Compound & Space group & System & Functional & Remark & Result \\
\hline
IrTe6V2 & C2/m, monoclinic & - & GGA-PBEsol & - & magnetization M 0.33 μ_B/atom \\
monoclinic Ba2BiO6Ta & - & Ge_Ta defect, 1 of 4 replaced & PET-OMat-S (machine-learned potential) & - & substitution energy E_sub 5.67 eV \\
Cd3Se2Te3Zn2 & Imm2, orthorhombic & - & GGA-PBEsol & - & lowest ω_opt(Γ) (< 0 if imaginary) 27.37 cm-1 \\
AlLaZn & Pnma, orthorhombic & neutral V_Al defect, pure-element reservoirs, 24-atom supercell & HSE & doubtful: it includes the strain energy of another functional's geometry & defect formation enthalpy ΔHf 1.98 eV \\
Ba3O8V2 & R-3m, rhombohedral & Na_Ba defect (6-fold site), 1 of 6 replaced & r2SCAN+rVV10 & - & total spin moment per cell 1 μ_B; largest atomic spin magnetic moment 0.254 μ_B \\
In5Mg4Zn (110) surface & P4/mmm, tetragonal & d_slab = 6.7 Å & DFT-LDA & - & theoretical band-gap energy 0.00 eV \\
InO3Si & P-31m, trigonal & - & r²SCAN & - & strong-absorption edge at α = 10 × 10⁴ cm⁻¹ 3.909 eV; R(589 nm) 9.832 %; refractive index n (λ = 589 nm) 1.914; absorption index k at 589 nm 0.000; refractive index n (λ = 193 nm) 1.966; absorption index k at 193 nm 0.406 \\
Al8Hf3W & Cm, monoclinic & neutral V_Hf defect (next to 12 Al and 4 Hf), pure-element reservoirs, 36-atom supercell & PET-OMat-S (machine-learned potential) & - & defect formation enthalpy ΔHf 2.93 eV \\
Bi2In2Sn & C2/m, monoclinic & - & r²SCAN & doubtful & DOS near EF (about ±0.4 eV) 0.378 states/eV per atom \\
Ti4Zn & I4/mmm, tetragonal & Ta_Ti defect (next to 12 Ti), 1 of 20 replaced & r2SCAN+rVV10+SOC & doubtful: it includes the strain energy of another functional's geometry & substitution energy E_sub 0.09 eV \\
CdHgSSe (100) surface & Pmn2_1, orthorhombic & d_slab = 4.2 Å & BEEF-vdW & doubtful: it includes the strain energy of another functional's geometry & surface energy σ 0.21 J/m^2 \\
Zr3Ti5N8 & F222 & - & optB86b-vdW & - & DOS near EF (about ±0.4 eV) 0.437 states/eV per atom \\
Pb2S3Sn (001) surface & Immm, orthorhombic & d_slab = 6.2 Å & DFT-LDA & doubtful & E_vac − EF 4.09 eV \\
NbPd14Au & P4/mmm & neutral Nb-on-Pd antisite (site 2 of 5), 32-atom cell & r²SCAN & - & average nearest-neighbor outward relaxation at the defect site -0.052 angstrom; maximum host-atom displacement Δr_max 0.061 angstrom \\
Al6MnSi2 (10-10) surface & P-62m, hexagonal & d_slab = 11.8 Å & GGA-PBEsol & doubtful & DOS near EF (about ±0.2 eV) 0.477 states/eV per atom \\
Ni4P2Ta & P4_2/mnm, tetragonal & neutral V_Ni defect, 28-atom host supercell & GGA-PBEsol & - & DOS near EF (about ±0.4 eV) 0.652 states/eV per atom \\
As2GaIn5Sb4 & P1, triclinic & neutral As_Sb defect (site 4 of 4), pure-element reservoirs, 36-atom supercell & SOGGA11 & doubtful: it includes the strain energy of another functional's geometry & defect formation enthalpy ΔHf -0.42 eV \\
Cu2CdGeS2Te2 & Fmm2 & O substituting for S, 1 in 8 & HSE & - & substitution energy E_sub -0.39 eV \\
Co3CrMg2S8 & R-3m, rhombohedral & neutral S_Mg defect, pure-element reservoirs, 28-atom supercell & HSE & not the ground state; doubtful: it includes the strain energy of another functional's geometry & defect formation enthalpy ΔHf 5.32 eV \\
Sr3Rh4Bi4 & I-42m & Cu substituting for Rh, 1 in 12 & r²SCAN & - & substitution energy E_sub 0.60 eV \\
BaGe3Sr & C2/c, monoclinic & Sn_Ge defect (site 2 of 3), 1 of 18 replaced & PET-OMat-S (machine-learned potential) & - & substitution energy E_sub 0.07 eV \\
Al5P2Sb3 (11-20) surface & R3m, rhombohedral & d_slab = 4.2 Å & HSE & - & mean nearest-neighbor separation 2.423 angstrom; vertical distance between the film's topmost and bottommost nuclei 2.946 angstrom; shortest interatomic distance 2.291 angstrom \\
O4SrTe (001) surface & C2/c, monoclinic & d_slab = 6.2 Å & DFT-LDA & - & electron affinity χ 5.23 eV \\
SSe3Sn2 & Pmn2_1, orthorhombic & neutral V_S defect, 24-atom host supercell & sX-LDA & - & theoretical largest spacing between adjacent energy levels near the Fermi level 0.324 eV; theoretical HOMO-LUMO gap 0.324 eV \\
Hg2MgTe5Zn2 & R3m, rhombohedral & - & HSE & - & theoretical lowest direct bandgap 1.034 eV \\
α-Ge3N4 & - & Cu_Ge defect (site 2 of 2), 1 of 12 replaced & r2SCAN+rVV10 & - & total spin moment per cell 3 μ_B; largest atomic spin magnetic moment 0.852 μ_B \\
Y2Pt9Sb & P4/mmm & - & HSE03 & - & DOS near EF (about ±0.4 eV) 0.405 states/eV per atom \\
Ge2Pd7Sn & Fmmm, orthorhombic & Ag_Pd defect (11-fold site), 1 of 21 replaced & GGA-PBEsol & - & substitution energy E_sub 0.97 eV \\
ScCu2Si & Cmcm & As substituting for Si, 1 in 8 & r²SCAN & - & unit-cell edge length a 3.855 angstrom; unit-cell edge length b 9.465 angstrom; unit cell dimension c 6.390 angstrom; average distance from the impurity site to the 9 nearest atoms 2.588 angstrom; relative change in volume per atom 0.609 % \\
Fe2Ni2Pd & P4/mbm, tetragonal & - & GGA-PBEsol & - & unit-cell edge length a 6.740 angstrom; unit cell dimension c 2.620 angstrom; density ρ 9.363 g cm⁻³; mean nearest-neighbor separation 2.397 angstrom; shortest interatomic distance 2.341 angstrom \\
Sn5SiGe8 & Cm & - & GGA-PBEsol & - & DOS near EF (about ±0.4 eV) 0.074 states/eV per atom; mixing energy relative to Sn3Ge4 and Si3Ge4 in the C2/m structure 13.12 meV per atom \\
CInSc3 & R-3m, rhombohedral & - & r2SCAN+SOC & doubtful: the average over energy may be far from the value at the Fermi level itself, and can even change the other way & DOS near EF (about ±0.4 eV) 0.208 states/eV per atom \\